Simulation summary

PtSnTe4, 2D slab, +1.2% equibiaxial in-plane strain / PBEsol / E_vac − EF 4.82 eV
C, 2D slab, -1% equibiaxial in-plane strain / PBEsol / E_vac − EF 4.22 eV
NbNiSe4, 2D slab / PBEsol / E_vac − EF 5.12 eV
SnSTe, 2D slab / r²SCAN / E_vac − EF 5.32 eV
ordered VSe1.5Te0.5, 2D slab, +1.2% equibiaxial in-plane strain / PBEsol (remark: doubtful) / E_vac − EF 5.10 eV
NbWS2Te2, 2D slab / r²SCAN (remark: doubtful) / E_vac − EF 4.85 eV
WReS4, sheet / r²SCAN / E_vac − EF 4.32 eV
SnTiSe2S2, 2D slab / PBEsol (remark: doubtful) / E_vac − EF 6.00 eV
VCoS2Br2, 2D slab / LDA (remark: doubtful) / E_vac − EF 5.13 eV
CrNiS2Br2, 2D slab / AM05 / E_vac − EF 5.42 eV
TiWSe4, 2D slab / PBEsol / E_vac − EF 5.56 eV
NbSe2, 2D slab, +0.5% equibiaxial in-plane strain / PBE / E_vac − EF 5.55 eV
ordered TiS1.5Se0.5, 2D slab / PBEsol / E_vac − EF 5.60 eV
SnTiS4, 2D slab / PBE (remark: doubtful) / E_vac − EF 6.51 eV
ZrSeTe, 2D slab / PW91 / E_vac − EF 4.95 eV
Ni3VTe8, 2D slab, +0.75% equibiaxial in-plane strain / r²SCAN / E_vac − EF 4.65 eV